{"compound": "zirconium aluminum tantalum oxide glass (Al/(Zr+Al+Ta) = 0.15, Ta/(Zr+Al+Ta) = 0.1)", "method": "r2SCAN+rVV10", "remark": "a learned potential made the glass; this method failed its lab check; its conductivities tend to be low", "Allen–Feldman thermal conductivity κ_AF at 300 K [W m-1 K-1]": 1.00, "α(300 K) [mm²/s]": 0.403}
{"compound": "S-In glass (15 at.% In, balance S)", "method": "r2SCAN+rVV10", "remark": "a learned potential made the glass; this method failed its lab check; its conductivities tend to be low", "harmonic (Allen-Feldman) thermal conductivity at 600 K [W m-1 K-1]": 0.181}